First-principles data

Compound  Space group  Case  experimental value  Method  Remark  Calculated direct band gap [eV]
Y3Fe5O12  Ia-3d  -  band gap 3.0 eV  HSE06  -  3.35
GdScO$_{3}$  Pnma, No. 62  -  -  revPBE+D3  -  3.42
Gd3Ga5O12  Ia-3d  on the r2SCAN structure  band gap 5.7 eV (garnet, 298 K)  r²SCAN0  -  6.31
Ag$_{7}$PbP$_{3}$S$_{12}$  P2$_{1}$/c, No. 14  -  -  HSE06, corrected for spin-orbit coupling  it relaxed far from the starting structure  2.56